{"compound": "FeGa intermetallic", "space_group": "R3̄m", "system": "indium at the gallium position (InGa) (site 1 of 3), 1 in 13", "method": "HSE06 hybrid DFT", "density of states N(E) averaged over approximately E_F ± 0.4 eV [states/eV per atom]": 0.266, "spin polarisation near the Fermi level [%]": -26.85, "net spin magnetisation per cell [Bohr magnetons]": 32.36, "max. atomic spin moment m_s [Bohr magnetons]": 2.885}
{"compound": "GeSc₂Te₄(100)", "space_group": "I4̄m2", "system": "8.7 Å film", "method": "DFT (PBEsol)", "surface energy per unit area [J/m²]": 0.4}
{"compound": "KRb₄AuO₂Te", "space_group": "P4/mmm", "method": "DFT (PBEsol)", "remark": "doubtful", "hole effective mass (harmonic mean over directions) [m₀]": 1.890}
{"compound": "YCoGa intermetallic", "space_group": "P6̄2m", "method": "DFT (PBEsol)", "density of states N(E) averaged over approximately E_F ± 0.2 eV [states/eV per atom]": 0.840, "G_H [GPa]": 39.84, "Hill-averaged Young's modulus [GPa]": 106.7, "C11 [GPa]": 156.7, "C12 [GPa]": 74.96, "C13 [GPa]": 98.23}